DFT results

According to HSE06 with spin-orbit coupling, Li8N2Te (I4_1md) has a CB-edge spin splitting Δc from HSE06 of 0.000 meV, a HSE06+SOC band gap of 3.34 eV, a fraction of the valence-band-edge spin texture along a single axis (HSE06) of 50 %, a VB-edge spin splitting Δv from HSE06 of 2 meV, a HSE06 valence-band split-off gap Δso of 0.248 eV and a Rashba parameter at the conduction band minimum (HSE06) of 0.02 eV Å. According to HSE06 with spin-orbit coupling, LiW2N4H3 (P3m1) has a CB-edge spin splitting Δc from HSE06 of 45 meV, a HSE06+SOC band gap of 1.41 eV, a VB-edge spin splitting Δv from HSE06 of 0.000 meV, a HSE06 Rashba coefficient αR at the VBM of 0.02 eV Å, a direct–fundamental bandgap difference ΔEg in HSE06 with SOC of 0.08 eV and a HSE06 VBM valley splitting of 0.000 meV. At the HSE06 with spin-orbit coupling level, Li2GeTe3 (Imm2) shows a CB-edge spin splitting Δc from HSE06 of 15 meV, a HSE06+SOC band gap of 0.53 eV, a fraction of the valence-band-edge spin texture along a single axis (HSE06) of 77 %, a VB-edge spin splitting Δv from HSE06 of 4 meV, a HSE06 Rashba coefficient αR at the VBM of 0.15 eV Å and a direct–fundamental bandgap difference ΔEg in HSE06 with SOC of 0.19 eV. According to HSE06 with spin-orbit coupling, K2BaCdAs2 (Pmc21) has a CB-edge spin splitting Δc from HSE06 of 0.000 meV, a Rashba parameter at the conduction band minimum (HSE06) of 0.13 eV Å, a uniaxial spin fraction at the CB edge (HSE06) of 79 % and an overall single-axis fraction of the CBM spin texture (HSE06) of 79 %.